Ti5ZrGe3 (Amm2) / SevenNet-l3i5 (machine-learned potential) / ΔE_f -0.6 eV per atom
Al5CuNi2 (R3m) / DFT-PBEsol / ΔE_f -0.2 eV per atom
Bi3Pt4SbAs4 (R3) / DFT-PBEsol / ΔE_f -0.4 eV per atom
TiAl7O12 (P1) / DFT-PBEsol / ΔE_f -3.0 eV per atom
InTi5 (Amm2) / vdW-DF (remark: doubtful: it includes the strain energy of another functional's geometry) / ΔE_f 0.0 eV per atom
Hf2VC3 (I4/mmm) / DFT (r2SCAN) / ΔE_f -0.8 eV per atom
ScHfRhZn (P4mm) / DFT (r2SCAN) / ΔE_f -0.7 eV per atom
In5NP2Sb2 (R3m) / DFT (r2SCAN) / ΔE_f -0.1 eV per atom
Nb2Sn2Te5SSe2 (Cm) / HSE06+D3(BJ) (remark: doubtful: it includes the strain energy of another functional's geometry) / ΔE_f -0.4 eV per atom
Ni2CoSr (R-3m) / DFT (LDA) / ΔE_f 0.1 eV per atom
SnSi4C3Ge2 (Imm2) / PET-OMat-S (machine-learned potential) (remark: doubtful: it includes the strain energy of another functional's geometry) / ΔE_f 0.3 eV per atom
In2NiDy (Cmcm) / DFT (r2SCAN) (remark: doubtful: it includes the strain energy of another functional's geometry) / ΔE_f -0.5 eV per atom
Mo5W4Zr (P4/mmm) / hybrid DFT (HSE06) (remark: doubtful: it includes the strain energy of another functional's geometry) / ΔE_f 0.0 eV per atom
Hg2Sn4SeS2Te3 (Pm) / DFT (r2SCAN) / ΔE_f -0.3 eV per atom
YLa4Mg5 (P4/mmm) / vdW-DF2 (remark: doubtful: it includes the strain energy of another functional's geometry) / ΔE_f -0.1 eV per atom
In2Ag2Au3 (C2/m) / DFT (r2SCAN) (remark: doubtful: it includes the strain energy of another functional's geometry) / ΔE_f -0.1 eV per atom